Task: estimate the r2SCAN+rVV10 result for the (001) surface plane of InNa3S3 in C2/c.
Answer: surface energy 0.42 J/m²

Task: estimate the r2SCAN result for the (001) surface of Rh3B in Pnma.
Answer: surface energy 2.14 J/m²

Q: What does r2SCAN give for the (11-1) surface plane of Sr5Ge2N6 in C2/c?
A: The surface energy is 0.86 J/m².

Task: estimate the r2SCAN result for the (110) surface of Ca7Ga3N2 in Cmmm.
Answer: surface energy 0.73 J/m²

Task: estimate the r2SCAN result for the (101) surface plane of RbO6 in C2/c (remark: perhaps lowered by a distortion).
Answer: surface energy 0.18 J/m²

Task: estimate the r2SCAN result for the (112) surface plane of Cu2Sr4O7 in C2/m.
Answer: surface energy 0.61 J/m²

Task: estimate the r2SCAN+rVV10 result for the (010) surface plane of Ga2Ca5As6 in Pbam.
Answer: surface energy 0.97 J/m²

Q: What does r2SCAN give for the (211) surface plane of RuNb4Ta4 in I4/mmm?
A: The surface energy is 2.80 J/m².

Q: What does r2SCAN+rVV10 give for the (120) surface plane of tetraphosphorus tetrasulfide in P2_1/c?
A: The surface energy is 0.18 J/m².

Q: What does r2SCAN give for the (111) surface of CsCl-type TmCd in Pm-3m?
A: The surface energy is 1.28 J/m².

Task: estimate the PBEsol result for the (110) surface plane of B2 PdLi.
Answer: surface energy 1.17 J/m²

Task: estimate the r2SCAN+rVV10 result for the (110) surface plane of Al3Cu2Ba in Cmcm.
Answer: surface energy 1.04 J/m²

Task: estimate the r2SCAN result for the (13-1) surface of ZnSn2As3 in Cc.
Answer: surface energy 0.26 J/m²

Task: estimate the PBEsol result for the (10-11) surface plane of Ti6CO2 in P-31m.
Answer: surface energy 2.22 J/m²

Q: What does r2SCAN give for the (210) surface plane of zinc nitrate in Pa-3?
A: The surface energy is 0.29 J/m².

Q: What does r2SCAN+rVV10 give for the (110) surface plane of Na2KBN2 in I4/mmm?
A: The surface energy is 0.81 J/m².